Simulation summary

With r2SCAN+rVV10, we obtain for Ag2NaRb3As2 (space group Pm, No. 6) an electron density of states mass of 0.33 m_e, an effective density of conduction states at 300 K of 4.7e+18 per cm³, a distance to the next conduction band of 0.34 eV, a hole mass of 3.2 m_e, a hole density of states mass of 3.6 m_e and an effective density of valence states at 300 K of 1.7e+20 per cm³.

Calculations on Cu3NaTe2 (space group R-3m, No. 166) with DFT (r2SCAN) yield an electron density of states mass of 0.12 m_e, an effective density of conduction states at 300 K of 1e+18 per cm³, a distance to the next conduction band of 1.15 eV, a hole mass of 1.2 m_e, a hole density of states mass of 2.9 m_e and an effective density of valence states at 300 K of 1.2e+20 per cm³.

Calculations on PaY3Li3S8 (space group R-3m, No. 166) with DFT (r2SCAN) yield an electron density of states mass of 0.50 m_e, an effective density of conduction states at 300 K of 8.9e+18 per cm³, a distance to the next conduction band of its spin of 0.04 eV, a distance to the conduction bottom of the other spin of 0.09 eV, a hole mass of 32 m_e and a hole density of states mass of 8.8 m_e.

Calculations on Sr2NdCu2NbO8 (space group I4/mcm) with DFT (r2SCAN) yield an electron density of states mass of 1.7 m_e, an effective density of conduction states at 300 K of 5.3e+19 per cm³, a distance to the next conduction band of its spin of 0.03 eV, a hole mass of 0.64 m_e, a hole density of states mass of 3.2 m_e and an effective density of valence states at 300 K of 1.5e+20 per cm³.

Calculations on UGdSr2O6 (space group Fm-3m, No. 225) with r2SCAN+U yield an electron density of states mass of 0.33 m_e, an effective density of conduction states at 300 K of 4.7e+18 per cm³, a distance to the next conduction band of its spin of 0.48 eV, a distance to the conduction bottom of the other spin of 0.05 eV, a hole density of states mass of 34 m_e and an effective density of valence states at 300 K of 5e+21 per cm³.

With r2SCAN+rVV10, we obtain for CdCs2Br4 (space group Pnma, No. 62) an electron density of states mass of 0.43 m_e, an effective density of conduction states at 300 K of 7e+18 per cm³, a distance to the next conduction band of 0.48 eV, a hole mass of 1.4 m_e, a hole density of states mass of 3.0 m_e and an effective density of valence states at 300 K of 1.3e+20 per cm³.

Calculations on YbCs2IBrCl2 (space group I4mm, No. 107) with r2SCAN+rVV10 yield an electron density of states mass of 0.35 m_e, an effective density of conduction states at 300 K of 5.2e+18 per cm³, a distance to the next conduction band of 0.19 eV, a hole mass of 49 m_e, a hole density of states mass of 35 m_e and an effective density of valence states at 300 K of 5.3e+21 per cm³.

Calculations on NbTlB2O6 (space group Pna21, No. 33) with DFT (r2SCAN) yield an electron density of states mass of 1.2 m_e, an effective density of conduction states at 300 K of 3.2e+19 per cm³, a distance to the next conduction band of 0.02 eV, a hole mass of 2.3 m_e, a hole density of states mass of 4.0 m_e and an effective density of valence states at 300 K of 2e+20 per cm³.